Calculations on Bi substituting for Sn (site 1 of 3) in Sn3Ge5 (Pmm2) (1 in 12) with optB86b-vdW (remark: doubtful: it includes the strain energy of another functional's geometry) yield a substitutional energy of 0.76 eV.
With r²SCAN, we obtain for the (11-20) surface of HfZnN$_{2}$ (R-3m) (6.6 Å thin film) a conduction band minimum below the vacuum level of 2.51 eV.
As measured, NaNbO3 (Pm-3m) has a band gap of 3.29 eV (cubic perovskite). Calculations on sodium niobium oxide (Pm-3m) with HSE06 yield a calculated energy gap of 3.01 eV.
Calculations on F$_\text{O}$ in La$_{5}$Si$_{3}$O (P6$_{3}$/mcm) (1 of 4 replaced) with HSE06 yield a mean density of states in a window of roughly ±0.4 eV centred on E$_{F}$ of 0.449 states/eV per atom.
With HSE06, we obtain for As$_\text{Si}$ (site 2 of 5) in GeSi$_{5}$ (P-6m2) (1 of 40 replaced) a calculated gap between the highest occupied and lowest unoccupied levels of 0.000 eV.
Calculations on Al$_{4}$In$_{2}$As$_{3}$Sb$_{3}$ (Cm) with HISS yield a K$_{0}$ of 64 GPa.
Calculations on La$_\text{Y}$ in In$_{8}$AuY$_{2}$ (Cmmm) (1 of 6 replaced) with PBEsol yield a mean density of states in a window of roughly ±0.4 eV centred on E$_{F}$ of 0.422 states/eV per atom.
With PBEsol, we obtain for O substituting for N in Ba8AuN2 (P-1) (1 in 6) an a of 7.300 Å, a lattice parameter b of 9.247 Å, a lattice parameter c of 9.254 Å, a ⟨d⟩ from the doped site to its 4 NNs of 2.483 Å and a per-atom volume change ΔV/V$_{0}$ of -0.503 %.
With PBEsol, we obtain for a (110) slab of In$_{5}$AgMg$_{4}$ (approximately 9 Å thick, with Ga on the outermost In sites) (remark: doubtful: a label or description may not fit the structure that was computed) a nearest-neighbour distance from a substitution site to the rest of the slab of 2.834 Å.
With r²SCAN, we obtain for LuY$_{3}$LaP$_{5}$ (Cm) a mean density of states in a window of roughly ±0.4 eV centred on E$_{F}$ of 0.085 states/eV per atom.
Calculations on Au$_{2}$PtIrBa$_{6}$ (R3) with PBEsol yield a ΔH$_{f}$ of -0.43 eV/atom.
Calculations on ZnCu$_{2}$Pt$_{6}$ (Fmmm) with MACE-MPA-0 (machine-learned potential) yield an atomic volume of 14.6 Å³/atom.
With LDA, we obtain for Sb substituting for Cu in Ag2CuSiS4 (I-4) (1 in 4) a mean density of states in a window of roughly ±0.4 eV centred on E$_{F}$ of 0.444 states/eV per atom.
With PBEsol, we obtain for the (100) surface of Pt$_{4}$Si (P4/nmm) (3.9 Å thin film) an electron work function of 5.28 eV.
As measured, FeCo (Pm-3m) has a saturation moment per atom of 2.35 μB (CsCl type (B2), atomically ordered). With HSE06, we obtain for FeCo (Pm-3m) a magnetization M of 2.48 μB per atom.
Calculations on Zr$_{2}$AsN (P4/mmm) with PET-OMAD-S (machine-learned potential) yield an atomic volume of 16.1 Å³/atom.